Computed values

- reaction Ru(Me-amd)2(CO)2(g) + 2 N2H4(g) → Ru(s) + 8 HCN(g) + 2 CO(g) + 9 H2(g), Me-amd: N,N'-dimethylacetamidinate: r2SCAN+rVV10//rev-vdW-DF2 (remark: this method missed its lab check, putting depositions too far uphill) electronic contribution to the reaction energy 15.80 eV, ΔG$_{rxn}$ (200 °C, each gas at 1 bar) 2.57 eV, ΔG$_{rxn}$ (300 °C, each gas at 1 bar) 0.36 eV, ΔG$_{rxn}$ (400 °C, each gas at 1 bar) -1.86 eV
- the reaction MoOCl4(g) + 3 SiH4(g) → Mo(s) + 2 SiCl2(g) + SiH3OH(g) + 4 H2(g): RPBE//rev-vdW-DF2 (remark: this method missed its lab check, putting depositions too far uphill) electronic contribution to the reaction energy 0.01 eV, ΔG$_{rxn}$ (200 °C, each gas at 1 bar) -2.06 eV, ΔG$_{rxn}$ (300 °C, each gas at 1 bar) -2.48 eV, ΔG$_{rxn}$ (400 °C, each gas at 1 bar) -2.89 eV
- reaction RhCp(CO)2(g) + 5/2 N2O(g) → Rh(s) + 3/4 CpH(g) + CO2(g) + 9/4 CO(g) + 5/2 N2(g) + 1/4 H2O(g): r2SCAN+rVV10//rev-vdW-DF2 (remark: this method missed its lab check, putting depositions too far uphill) electronic contribution to the reaction energy -4.38 eV, ΔG$_{rxn}$ (200 °C, each gas at 1 bar) -6.87 eV, ΔG$_{rxn}$ (300 °C, each gas at 1 bar) -7.34 eV, ΔG$_{rxn}$ (400 °C, each gas at 1 bar) -7.81 eV